DFT results

otherwise Cl-covered Si(001) with a (2×1) reconstruction, reaction SiH2Cl2(g) → SiHCl2* + H* (dissociative adsorption) at the two atoms of one dimer (bare Si and bare Si), periodic surface cell, 2.36 nm² by RPBE//r²SCAN+rVV10 (remark: r2SCAN+rVV10 missed its lab check on barriers) → surface reaction barrier from the adsorbed reactant, E_act 0.48 eV, transition state energy with respect to the isolated reactants 0.54 eV, activation energy of the reverse reaction 1.83 eV, E_a,overall (largest energy increase from any state to a later one) 0.54 eV
clean amorphous HfO2 surface, etch step (*F)3(*O)2(*OH)HfF → the surface without it + HfF4(g) (HfF4 leaving; once the site has reacted with 4 HF), 1.19 nm^2 surface supercell by rev-vdW-DF2//r²SCAN+rVV10 (remark: not checked against measurements; one patch of a glass that a learned potential made; the products lie above the transition state; the saddle covers only part of the step) → barrier height 1.72 eV, effective barrier including desorption, defined as the largest rise from any state to a later state 3.21 eV
dried amorphous SiO2 surface exposing strained Si sites (free OH density 1.4 nm⁻²), reaction O-H* + HfCl4 → O-HfCl3* + HCl, simulation cell cross-section 1.45 nm² by r²SCAN+rVV10 (remark: this method missed its lab check on barriers; a lower path may exist; one patch of a glass that a learned potential made; the slab has a lower form) → E_TS − E_IS, with the adsorbed state as initial state (IS) 0.90 eV, TS energy relative to separated reactants -0.32 eV
(0001)-oriented 4H-SiC whose topmost Si atoms each carry one OH, reaction OH* + aniline → NHPh* + H2O, simulation cell cross-section 0.98 nm² by optB88-vdW//r²SCAN+rVV10 (remark: r2SCAN+rVV10 missed its lab check on barriers; a higher saddle may lie on the way; an unconfirmed saddle; on the hexagonally stacked one of this polytype's two terraces) → E_TS − E_IS, with the adsorbed state as initial state (IS) 3.37 eV, TS energy relative to separated reactants 2.63 eV
amorphous Al2O3 surface with an OH density of 7.2 nm⁻², reaction C2H5O* + H2 → EtOH + H* at a full inhibitor layer of ethanol (bound by EtOH + OH* → C2H5O* + H2O; 5.4 per nm²), simulation cell cross-section 1.11 nm² by HSE06-D3(BJ)//r²SCAN+rVV10 (remark: r2SCAN+rVV10 missed its lab check on layers' densities and losses; one patch of a glass that a learned potential made; the reference surface relaxed to a lower form; the slab has a lower form) → E_TS − E_IS, with the adsorbed state as initial state (IS) 1.50 eV, TS energy relative to separated reactants 1.42 eV, reaction energy to the adsorbed products, relative to the separated reactants 1.29 eV, reaction energy between isolated reactants and isolated products 1.91 eV, energy of desorption of the volatile product 0.62 eV
amorphous MoO3 with 4.1 OH per nm² (a model of molybdenum's native oxide), reaction Mo(NMe2)4 → Mo(NMe2)3* + NMe2* (with one of the surface's O pulled off it and onto the Mo; Mo(NMe2)4 = tetrakis(dimethylamido)molybdenum), 1.46 nm² cell by optB88-vdW//r²SCAN+rVV10 (remark: r2SCAN+rVV10 missed its lab check on barriers; from a constrained structure, not a true saddle; its electronic state is in doubt; one patch of a glass that a learned potential made) → E_TS − E_IS, with the adsorbed state as initial state (IS) 1.99 eV, TS energy relative to separated reactants -1.63 eV
amorphous Si3N4 with 4.3 F and 4.3 NH per nm², etch step (*N)3SiF + HF(g) + H2O(g) → (*N)2SiF2 + *NH + H2O(g) (HF breaking the Si-N back bond, with H2O as the proton's relay), at the Si that starts bonded to F at 1.58, N at 1.73, N at 1.77 and N at 1.80 Å, whose 1.77 Å bond breaks, 1.16 nm² cell by rev-vdW-DF2//r²SCAN+rVV10 (remark: r2SCAN+rVV10 missed its lab check on barriers; its edge-sharing tetrahedra may be unusually reactive; one patch of a glass that a learned potential made; one site of one small amorphous model; the surface is metastable, as it has a lower form) → E(TS) − E(adsorbed reactants) 1.15 eV, barrier height relative to the separated reactants -0.01 eV, backward activation energy E_a,b (adsorbed products as reference) 1.04 eV
otherwise H-covered GaN(0001), with one In atom in the nearest like top site that isn't bonded to the site, reaction CH3* + H* → CH4(g) (recombinative desorption) at two neighbouring top atoms (Ga-CH3 and Ga-H), H on three top atoms in four, 1.05 nm² cell by RPBE//r²SCAN+rVV10 (remark: r2SCAN+rVV10 missed its lab check on barriers) → forward activation energy 2.37 eV, energy barrier of the reverse surface reaction, from adsorbed products 0.71 eV